Calculations on the initial uptake of tricarbonyl(2,3-dimethylbutadiene)ruthenium with no inhibitor on Si(100)-(2×1), with one OH and one H on each dimer, and every OH on the same side of the row versus methylated amorphous SiO2 (a model of SiOCH), with 2.8 Si-CH3 and 1.4 OH per nm² (precursor pressure of 10 Pa) with transition-state theory on HSE06-D3(BJ)//r2SCAN+rVV10 (no better than guessing on published processes) (remark: r2SCAN+rVV10 missed its lab check on sticking probabilities; first steps on ideal surfaces, not a film's selectivity; one patch of a glass that a learned potential made; the limits are for a further step that takes 1 s or no time; the slab may have a lower form; this approach missed its lab check on selectivity; uptake on SiOCH may be too low) yield a lower limit of log10 of the uptake rate on hydroxylated Si over that on SiOCH (250 °C) of -2.9, a lower limit of log10 of the uptake rate on hydroxylated Si over that on SiOCH (350 °C) of -3.1, a upper limit of log10 of the uptake rate on hydroxylated Si over that on SiOCH (250 °C) of 1.7 and a upper limit of log10 of the uptake rate on hydroxylated Si over that on SiOCH (350 °C) of 2.6.